First-principles data

* monoclinic ordered PbCdS₁.₅Te₀.₅ [Cm, no. 8]: DFT-LDA (remark: doubtful: it relaxed to a cell whose proportions differ from the given one's by over 8%) directional harmonic mean hole mass ⟨1/m_h*⟩⁻¹ 0.452 mₑ, polycrystalline shear modulus in the Voigt-Reuss-Hill approximation 24.23 GPa, Hill Young's modulus E_H 63.90 GPa, Poisson's ratio (Hill) 0.318, longitudinal wave velocity of the polycrystalline aggregate 3.482 km s⁻¹
* tetragonal Ba₂Ca₄HfO₈ [I4/mmm, no. 139]: AM05 directional harmonic mean hole mass ⟨1/m_h*⟩⁻¹ 0.770 mₑ
* monoclinic AlNaO₈Se₂ [C2/m, no. 12]: DFT (r2SCAN) (remark: doubtful) directional harmonic mean hole mass ⟨1/m_h*⟩⁻¹ 1.980 mₑ
* tetragonal HfO₈PbZr₂ [I4̄2m, no. 121]: AK13 (remark: doubtful) directional harmonic mean hole mass ⟨1/m_h*⟩⁻¹ 2.272 mₑ
* monoclinic Ba₂Li₂S₄SeZr [C2/m, no. 12]: DFT (r2SCAN) (remark: doubtful) directional harmonic mean hole mass ⟨1/m_h*⟩⁻¹ 1.013 mₑ
* rhombohedral As₂Na₄Sr [R3̄m, no. 166]: DFT (PBEsol) directional harmonic mean hole mass ⟨1/m_h*⟩⁻¹ 0.557 mₑ, polycrystalline shear modulus in the Voigt-Reuss-Hill approximation 17.21 GPa, Hill Young's modulus E_H 43.10 GPa, elastic tensor component C11 58.45 GPa, elastic tensor component C12 23.04 GPa
* Zn4STe3 [I-42m]: PBEsol+D3 directional harmonic mean hole mass ⟨1/m_h*⟩⁻¹ 0.233 mₑ
* FrNa2AsO4 [I-42m]: DFT (PBEsol) (remark: doubtful) directional harmonic mean hole mass ⟨1/m_h*⟩⁻¹ 1.333 mₑ
* monoclinic Cs₂PbS₄Th [P2/m, no. 10]: DFT (r2SCAN) (remark: doubtful) directional harmonic mean hole mass ⟨1/m_h*⟩⁻¹ 0.610 mₑ
* monoclinic F₈MgNb₂O₂ [C2/m, no. 12]: rVV10 (remark: doubtful) directional harmonic mean hole mass ⟨1/m_h*⟩⁻¹ 5.780 mₑ
* TiIrBi [F-43m]: DFT (PBEsol) directional harmonic mean hole mass ⟨1/m_h*⟩⁻¹ 0.378 mₑ, polycrystalline shear modulus in the Voigt-Reuss-Hill approximation 49.41 GPa, Hill Young's modulus E_H 133.8 GPa, elastic tensor component C11 221.2 GPa, elastic tensor component C12 117.7 GPa
* orthorhombic ordered In₀.₈Al₀.₂As₀.₄P₀.₆ [Imm2, no. 44]: DFT (r2SCAN) directional harmonic mean hole mass ⟨1/m_h*⟩⁻¹ 0.173 mₑ
* rhombohedral ordered BiSbS₁.₅Se₁.₅ [R3m, no. 160]: DFT (r2SCAN) (remark: doubtful) directional harmonic mean hole mass ⟨1/m_h*⟩⁻¹ 1.002 mₑ
* orthorhombic PbS₂SeSn₂ [Cmc2₁, no. 36]: DFT (r2SCAN) directional harmonic mean hole mass ⟨1/m_h*⟩⁻¹ 0.368 mₑ
* cubic B₃Ca₄N₆Na [Im3̄m, no. 229]: DFT (PBEsol) directional harmonic mean hole mass ⟨1/m_h*⟩⁻¹ 0.765 mₑ, polycrystalline shear modulus in the Voigt-Reuss-Hill approximation 49.29 GPa, Hill Young's modulus E_H 124.9 GPa, elastic tensor component C11 204.4 GPa, elastic tensor component C12 31.74 GPa
* triclinic GaOPSe₃ [P1, no. 1]: DFT (r2SCAN) (remark: doubtful) directional harmonic mean hole mass ⟨1/m_h*⟩⁻¹ 1.190 mₑ
* monoclinic ordered RbSi₀.₅Ge₀.₅H₃ [Pm, no. 6]: r2SCAN+SOC directional harmonic mean hole mass ⟨1/m_h*⟩⁻¹ 1.121 mₑ
* Mo3S3Se2Te [Cm]: r2SCAN+D3(BJ) directional harmonic mean hole mass ⟨1/m_h*⟩⁻¹ 0.923 mₑ
* rhombohedral Al₂CaO₆Sn [R3, no. 146]: MGGAC (remark: doubtful) directional harmonic mean hole mass ⟨1/m_h*⟩⁻¹ 2.615 mₑ
* rhombohedral GeO₆Y₂Zn [R3, no. 146]: r2SCAN+D3(BJ)-ATM (remark: doubtful) directional harmonic mean hole mass ⟨1/m_h*⟩⁻¹ 1.993 mₑ
* orthorhombic Ag₂Rb₂Se₄Ti [C222, no. 21]: BEEF-vdW directional harmonic mean hole mass ⟨1/m_h*⟩⁻¹ 0.787 mₑ, polycrystalline shear modulus in the Voigt-Reuss-Hill approximation 10.09 GPa, Hill Young's modulus E_H 25.93 GPa, Poisson's ratio (Hill) 0.285, longitudinal wave velocity of the polycrystalline aggregate 2.740 km s⁻¹, transverse acoustic velocity v_T in polycrystalline form 1.502 km s⁻¹
* Lu3InGaN5 [Imm2]: DFT (PBEsol) (remark: doubtful) directional harmonic mean hole mass ⟨1/m_h*⟩⁻¹ 0.398 mₑ
* InGa5Se5S [Cm]: DFT-LDA directional harmonic mean hole mass ⟨1/m_h*⟩⁻¹ 0.224 mₑ
* orthorhombic ordered Cs₀.₅Rb₀.₅LiZnO₂ [C222, no. 21]: r2SCAN+D3(BJ)-ATM (remark: doubtful) directional harmonic mean hole mass ⟨1/m_h*⟩⁻¹ 2.407 mₑ